First-principles data

ordered Sc0.6Al0.2In0.2N (space group Cm) was studied in PBE, where its direction-averaged hole mass m_h (harmonic mean) equals 0.504 mₑ and its Sc3In2N5–Sc3Al2N5 mixing energy (C2/m endmembers as reference) equals 21.32 meV per atom.

Within PBE+D3(BJ), a sheet of W3S5Se (space group Cm) (1 layer) is found to have a direction-averaged hole mass m_h (harmonic mean) of 0.431 mₑ.

Within rev-vdW-DF2, ordered GeS0.5Se0.5 (space group P21/m) is found to have a direction-averaged hole mass m_h (harmonic mean) of 0.470 mₑ.

ordered Sr0.5Ca0.5H2 (space group Pmc21) was studied in PBEsol, where its direction-averaged hole mass m_h (harmonic mean) equals 2.825 mₑ, its G_VRH equals 29.98 GPa, its Young's modulus (Voigt–Reuss–Hill average) equals 73.73 GPa, its Hill-averaged Poisson ratio equals 0.230 and its longitudinal acoustic velocity (polycrystalline average) equals 5.480 km/s.

ordered Ga0.8Al0.2As (space group Imm2) was studied in optB88-vdW (remark: doubtful: the gap is so narrow that the bands may be inverted), where its direction-averaged hole mass m_h (harmonic mean) equals 0.049 mₑ.

Within r2SCAN, a sheet of Zr2S3Se is found to have a direction-averaged hole mass m_h (harmonic mean) of 0.237 mₑ.

Within PBE+D3(BJ), YBiI6 (space group R3) (remark: doubtful) is found to have a direction-averaged hole mass m_h (harmonic mean) of 1.484 mₑ.

ordered Sn0.5Ge0.5SSe (space group P21/m) was studied in LDA (remark: doubtful: the gap is so narrow that the bands may be inverted), where its direction-averaged hole mass m_h (harmonic mean) equals 0.523 mₑ.

Within PBE, yttrium orthotantalate (YTaO4) (space group P21) is found to have a direction-averaged hole mass m_h (harmonic mean) of 1.865 mₑ.

Within AM05, YInGa2Al4O12 (space group R3) (remark: doubtful) is found to have a direction-averaged hole mass m_h (harmonic mean) of 2.551 mₑ.

Within LAK, SnSi2Ge3 (space group Pmn21) is found to have a direction-averaged hole mass m_h (harmonic mean) of 0.218 mₑ.

CsTlP2S6 (space group Imm2) was studied in PBEsol (remark: doubtful), where its direction-averaged hole mass m_h (harmonic mean) equals 1.326 mₑ and its Hill-averaged Poisson ratio equals 0.298.

ordered In0.5Ga0.5S0.5Se0.5 (space group R3m) was studied in PBEsol+D3(BJ), where its direction-averaged hole mass m_h (harmonic mean) equals 0.179 mₑ.

Li6CdCl8 (space group Fm-3m) was studied in r2SCAN (remark: doubtful), where its direction-averaged hole mass m_h (harmonic mean) equals 1.512 mₑ.

Within PBE+D3(BJ), Bi2Sb2Se3STe2 (space group Pm) (remark: doubtful) is found to have a direction-averaged hole mass m_h (harmonic mean) of 0.171 mₑ.

Within LDA, Al2SnO5 (space group Cmcm) (remark: doubtful) is found to have a direction-averaged hole mass m_h (harmonic mean) of 2.538 mₑ.